DFT results

Compound  System  Functional  Remark  Result
2-atom Co cluster on bare Si0.5Ge0.5(100), with buckled dimers (p(2×2))  lowest-energy motif found, surface reactions not excluded  HSE06+D3(BJ)//r²SCAN+rVV10  the same calculation in r2SCAN+rVV10 missed its lab check; an atom lies within the surface; it reacts with the surface, and a lower structure may well be missing  energy released per atom when isolated adatoms aggregate into the cluster (positive if exothermic) 0.48 eV; mean adsorption energy per atom relative to free atoms (positive = exothermic) 2.79 eV
a 2-atom Bi cluster on hydroxylated α-Al2O3(0001), with 15.3 bridging OH per nm²  lowest form found, unreacted with the surface  PBEsol  the same calculation in r2SCAN+rVV10 missed its lab check; the flat form isn't level  energy released per atom when isolated adatoms aggregate into the cluster (positive if exothermic) 1.29 eV; reaction energy for cluster(N) → cluster(N−1) + isolated adatom, all adsorbed 2.58 eV; mean adsorption energy per atom relative to free atoms (positive = exothermic) 1.74 eV
Co_5 cluster on the clean m-ZrO2(-111) surface  most stable configuration found, no reaction with the surface  rev-vdW-DF2  the same calculation in r2SCAN+rVV10 missed its lab check; rests on an intact structure that is metastable against reacting with the surface  energy released per atom when isolated adatoms aggregate into the cluster (positive if exothermic) 1.62 eV; reaction energy for cluster(N) → cluster(N−1) + isolated adatom, all adsorbed 2.17 eV
Ir_3 cluster on the clean m-WO3(001) surface  most stable configuration found, no reaction with the surface  PBEsol  the same calculation in r2SCAN+rVV10 missed its lab check; an atom lies within the surface  energy released per atom when isolated adatoms aggregate into the cluster (positive if exothermic) 0.64 eV; reaction energy for cluster(N) → cluster(N−1) + isolated adatom, all adsorbed 1.28 eV
TaC(100)-supported Mg_5 cluster (bare support)  most stable configuration found, no reaction with the surface  r²SCAN+rVV10  this method missed its lab check; a larger cell may hold a lower, longer shape  energy released per atom when isolated adatoms aggregate into the cluster (positive if exothermic) 0.61 eV; reaction energy for cluster(N) → cluster(N−1) + isolated adatom, all adsorbed 0.58 eV; excess energy per atom relative to the bulk metal -0.07 eV; mean adsorption energy per atom relative to free atoms (positive = exothermic) 1.89 eV; energy required to break up into separate 3- and 2-atom clusters on the surface 0.81 eV
a 4-atom Pd cluster on bare Si(100), with buckled dimers (p(2×2))  lowest form found, unreacted with the surface  r²SCAN+rVV10  this method missed its lab check; an atom lies within the surface; includes the cost of raising sunken adatoms to the surface; the intact adatom is only metastable; rests on an intact structure that is metastable against reacting with the surface; the flat form isn't level  energy released per atom when isolated adatoms aggregate into the cluster (positive if exothermic) 0.24 eV
Ti_3 on clean Ge(100)-p(2×2) with buckled dimers  lowest-energy motif found, surface reactions not excluded  PBEsol  the same calculation in r2SCAN+rVV10 missed its lab check; an atom lies within the surface; includes the cost of raising sunken adatoms to the surface; it reacts with the surface, and a lower structure may well be missing  energy released per atom when isolated adatoms aggregate into the cluster (positive if exothermic) -0.31 eV
Sn_6 cluster supported on a MoTe2 monolayer  most stable configuration found, no reaction with the surface  r²SCAN+rVV10  this method missed its lab check  energy released per atom when isolated adatoms aggregate into the cluster (positive if exothermic) 1.60 eV; reaction energy for cluster(N) → cluster(N−1) + isolated adatom, all adsorbed 2.29 eV; mean adsorption energy per atom relative to free atoms (positive = exothermic) 2.80 eV; energy required to break up into separate 4- and 2-atom clusters on the surface 2.68 eV; energy required to break up into separate 3- and 3-atom clusters on the surface 2.65 eV
Pt_5 cluster on a 1T-PtSe2 monolayer  most stable configuration found, no reaction with the surface  r²SCAN+rVV10  this method missed its lab check; rests on an intact structure that is metastable against reacting with the surface  energy released per atom when isolated adatoms aggregate into the cluster (positive if exothermic) 1.08 eV; reaction energy for cluster(N) → cluster(N−1) + isolated adatom, all adsorbed 1.52 eV; excess energy per atom relative to the bulk metal 1.91 eV; mean adsorption energy per atom relative to free atoms (positive = exothermic) 4.20 eV; energy required to break up into separate 3- and 2-atom clusters on the surface 2.66 eV
rhodium cluster containing 4 atoms on alpha-cristobalite SiO2(101), single silanol density 4.9 per nm²  most stable configuration found, no reaction with the surface  rev-vdW-DF2  the same calculation in r2SCAN+rVV10 missed its lab check; may include a change of the surface itself; the intact adatom is only metastable; rests on an intact structure that is metastable against reacting with the surface  energy released per atom when isolated adatoms aggregate into the cluster (positive if exothermic) 1.74 eV; reaction energy for cluster(N) → cluster(N−1) + isolated adatom, all adsorbed 2.79 eV
Ru_n (n = 2) on O-precovered W(110) (½ ML O in threefold hollows, 2×1 periodicity)  lowest-energy motif found, surface reactions not excluded  PBEsol  the same calculation in r2SCAN+rVV10 missed its lab check; may include a change of the surface itself; it reacts with the surface, and a lower structure may well be missing  energy released per atom when isolated adatoms aggregate into the cluster (positive if exothermic) 0.08 eV; excess energy per atom relative to the bulk metal 1.21 eV
a 6-atom Al cluster on monolayer MoSe2  lowest form found, unreacted with the surface  HSE06+D3(BJ)//r²SCAN+rVV10  the same calculation in r2SCAN+rVV10 missed its lab check  energy released per atom when isolated adatoms aggregate into the cluster (positive if exothermic) 0.75 eV; mean adsorption energy per atom relative to free atoms (positive = exothermic) 2.41 eV; energy required to break up into separate 4- and 2-atom clusters on the surface 2.34 eV
zinc cluster containing 3 atoms, supported on tantalum(110)  most stable configuration found, no reaction with the surface  PBEsol  the same calculation in r2SCAN+rVV10 missed its lab check  energy released per atom when isolated adatoms aggregate into the cluster (positive if exothermic) 0.09 eV; reaction energy for cluster(N) → cluster(N−1) + isolated adatom, all adsorbed 0.16 eV; excess energy per atom relative to the bulk metal -0.30 eV; mean adsorption energy per atom relative to free atoms (positive = exothermic) 1.88 eV
niobium cluster containing 2 atoms, supported on iridium(111)  most stable configuration found, no reaction with the surface  PBEsol  the same calculation in r2SCAN+rVV10 missed its lab check  energy released per atom when isolated adatoms aggregate into the cluster (positive if exothermic) -0.24 eV; reaction energy for cluster(N) → cluster(N−1) + isolated adatom, all adsorbed -0.49 eV; excess energy per atom relative to the bulk metal 0.16 eV
Rh_2/θ-TaN(0001):NH (1 ML, on the next N sites)  most stable configuration found, no reaction with the surface  RPBE  the same calculation in r2SCAN+rVV10 missed its lab check; a much lower form counts as reacted only by a slightly stretched bond; the intact adatom is only metastable; rests on an intact structure that is metastable against reacting with the surface; an idealized termination  energy released per atom when isolated adatoms aggregate into the cluster (positive if exothermic) 0.74 eV; reaction energy for cluster(N) → cluster(N−1) + isolated adatom, all adsorbed 1.48 eV
a 6-atom Sb cluster on monolayer 1T-HfS2  lowest form found, unreacted with the surface  r²SCAN+rVV10  this method missed its lab check  energy released per atom when isolated adatoms aggregate into the cluster (positive if exothermic) 1.87 eV; reaction energy for cluster(N) → cluster(N−1) + isolated adatom, all adsorbed 1.97 eV; mean adsorption energy per atom relative to free atoms (positive = exothermic) 2.35 eV; energy required to break up into separate 4- and 2-atom clusters on the surface 1.35 eV; energy required to break up into separate 3- and 3-atom clusters on the surface 1.77 eV
manganese cluster containing 5 atoms, supported on silver(111)  most stable configuration found, no reaction with the surface  RPBE  the same calculation in r2SCAN+rVV10 missed its lab check  energy released per atom when isolated adatoms aggregate into the cluster (positive if exothermic) 0.55 eV; reaction energy for cluster(N) → cluster(N−1) + isolated adatom, all adsorbed 0.81 eV; mean adsorption energy per atom relative to free atoms (positive = exothermic) 1.95 eV; energy required to break up into separate 3- and 2-atom clusters on the surface 1.23 eV
a 6-atom Ta cluster on β-Si3N4(10-10) with 4.5 NH2 and 4.5 NH per nm²  lowest form found, unreacted with the surface  HSE06+D3(BJ)//r²SCAN+rVV10  the same calculation in r2SCAN+rVV10 missed its lab check; rests on an intact structure that is metastable against reacting with the surface  energy released per atom when isolated adatoms aggregate into the cluster (positive if exothermic) 3.35 eV; mean adsorption energy per atom relative to free atoms (positive = exothermic) 5.25 eV; energy required to break up into separate 4- and 2-atom clusters on the surface 5.67 eV
6-atom Sb cluster on TiN(111) terminated by a complete O layer at the positions of the next N layer  most stable configuration found, no reaction with the surface  r²SCAN+rVV10  this method missed its lab check; an idealized termination  energy released per atom when isolated adatoms aggregate into the cluster (positive if exothermic) 1.80 eV; reaction energy for cluster(N) → cluster(N−1) + isolated adatom, all adsorbed 1.74 eV; mean adsorption energy per atom relative to free atoms (positive = exothermic) 2.44 eV; energy required to break up into separate 4- and 2-atom clusters on the surface 1.61 eV; energy required to break up into separate 3- and 3-atom clusters on the surface 1.30 eV
Fe_2 on Ru(0001) with 1 ML of H in fcc hollows  lowest-energy motif found, surface reactions not excluded  RPBE  the same calculation in r2SCAN+rVV10 missed its lab check; it reacts with the surface, and a lower structure may well be missing  energy released per atom when isolated adatoms aggregate into the cluster (positive if exothermic) 0.65 eV; excess energy per atom relative to the bulk metal 0.96 eV; mean adsorption energy per atom relative to free atoms (positive = exothermic) 3.31 eV
In_n (n = 2) on O-precovered Mo(110) (½ ML O in threefold hollows, 2×1 periodicity)  most stable configuration found, no reaction with the surface  r²SCAN+rVV10  this method missed its lab check  energy released per atom when isolated adatoms aggregate into the cluster (positive if exothermic) 0.09 eV; reaction energy for cluster(N) → cluster(N−1) + isolated adatom, all adsorbed 0.18 eV; mean adsorption energy per atom relative to free atoms (positive = exothermic) 2.82 eV
a 6-atom Rh cluster on bare IrO2(110)  lowest form found, unreacted with the surface  RPBE  the same calculation in r2SCAN+rVV10 missed its lab check; the program warned about an electronic state; the thin slab distorts  energy released per atom when isolated adatoms aggregate into the cluster (positive if exothermic) 0.79 eV; reaction energy for cluster(N) → cluster(N−1) + isolated adatom, all adsorbed 0.44 eV; excess energy per atom relative to the bulk metal 1.03 eV; mean adsorption energy per atom relative to free atoms (positive = exothermic) 3.95 eV; energy required to break up into separate 4- and 2-atom clusters on the surface 0.80 eV; energy required to break up into separate 3- and 3-atom clusters on the surface 2.00 eV
Ru_n cluster (n = 3) on a 4H-SiC(0001) slab with all top Si atoms singly H-terminated  lowest-energy motif found, surface reactions not excluded  PBEsol  the same calculation in r2SCAN+rVV10 missed its lab check; it reacts with the surface, and a lower structure may well be missing  energy released per atom when isolated adatoms aggregate into the cluster (positive if exothermic) 0.47 eV
Sb_6 cluster on a 1T-SnS2 monolayer  most stable configuration found, no reaction with the surface  r²SCAN+rVV10  this method missed its lab check  energy released per atom when isolated adatoms aggregate into the cluster (positive if exothermic) 1.56 eV; reaction energy for cluster(N) → cluster(N−1) + isolated adatom, all adsorbed 1.60 eV; mean adsorption energy per atom relative to free atoms (positive = exothermic) 2.35 eV; energy required to break up into separate 4- and 2-atom clusters on the surface 1.49 eV; energy required to break up into separate 3- and 3-atom clusters on the surface 1.62 eV
Re_6 cluster supported on a MoS2 monolayer  most stable configuration found, no reaction with the surface  PBEsol  the same calculation in r2SCAN+rVV10 missed its lab check; the intact adatom is only metastable  energy released per atom when isolated adatoms aggregate into the cluster (positive if exothermic) 3.21 eV
cluster of 6 Sn atoms on bare CoSi2(111) ending in Si-Co-Si  most stable configuration found, no reaction with the surface  r²SCAN+rVV10  this method missed its lab check; a larger cell may hold a lower, longer shape  energy released per atom when isolated adatoms aggregate into the cluster (positive if exothermic) -0.52 eV; reaction energy for cluster(N) → cluster(N−1) + isolated adatom, all adsorbed -0.64 eV; mean adsorption energy per atom relative to free atoms (positive = exothermic) 4.10 eV; energy required to break up into separate 4- and 2-atom clusters on the surface 0.28 eV; energy required to break up into separate 3- and 3-atom clusters on the surface 0.07 eV
Sn_5 cluster supported on a WS2 monolayer  most stable configuration found, no reaction with the surface  rev-vdW-DF2  the same calculation in r2SCAN+rVV10 missed its lab check  energy released per atom when isolated adatoms aggregate into the cluster (positive if exothermic) 1.60 eV; reaction energy for cluster(N) → cluster(N−1) + isolated adatom, all adsorbed 2.09 eV; energy required to break up into separate 3- and 2-atom clusters on the surface 2.64 eV
GaAs(110)-supported Mn_3 cluster (bare support)  most stable configuration found, no reaction with the surface  rev-vdW-DF2  the same calculation in r2SCAN+rVV10 missed its lab check; an atom lies within the surface; rests on an intact structure that is metastable against reacting with the surface  energy released per atom when isolated adatoms aggregate into the cluster (positive if exothermic) 0.33 eV; mean adsorption energy per atom relative to free atoms (positive = exothermic) 2.47 eV
adsorbed Pd 5-mer on clean rutile-type TiO2(110)  most stable configuration found, no reaction with the surface  rev-vdW-DF2  the same calculation in r2SCAN+rVV10 missed its lab check; depends on the slab's thickness  energy released per atom when isolated adatoms aggregate into the cluster (positive if exothermic) 0.99 eV; reaction energy for cluster(N) → cluster(N−1) + isolated adatom, all adsorbed 1.62 eV; excess energy per atom relative to the bulk metal 1.36 eV; mean adsorption energy per atom relative to free atoms (positive = exothermic) 2.66 eV; energy required to break up into separate 3- and 2-atom clusters on the surface 2.45 eV
InP(110)-supported Zn_3 cluster (bare support)  most stable configuration found, no reaction with the surface  PBEsol  the same calculation in r2SCAN+rVV10 missed its lab check; may include a change of the surface itself; the intact adatom is only metastable  energy released per atom when isolated adatoms aggregate into the cluster (positive if exothermic) 0.11 eV; reaction energy for cluster(N) → cluster(N−1) + isolated adatom, all adsorbed 0.42 eV
a 5-atom Au cluster on hydroxylated monoclinic HfO2(-111), with 2.3 terminal OH and 2.3 bridging OH per nm²  lowest form found, unreacted with the surface  PBEsol  the same calculation in r2SCAN+rVV10 missed its lab check  energy released per atom when isolated adatoms aggregate into the cluster (positive if exothermic) 1.45 eV; reaction energy for cluster(N) → cluster(N−1) + isolated adatom, all adsorbed 1.05 eV; excess energy per atom relative to the bulk metal 1.26 eV; mean adsorption energy per atom relative to free atoms (positive = exothermic) 2.48 eV; energy required to break up into separate 3- and 2-atom clusters on the surface 1.02 eV
GaN(10-10)-supported Mo_3 cluster (bare support)  most stable configuration found, no reaction with the surface  r²SCAN+rVV10  this method missed its lab check; the intact adatom is only metastable; rests on an intact structure that is metastable against reacting with the surface  energy released per atom when isolated adatoms aggregate into the cluster (positive if exothermic) 1.00 eV; reaction energy for cluster(N) → cluster(N−1) + isolated adatom, all adsorbed 1.07 eV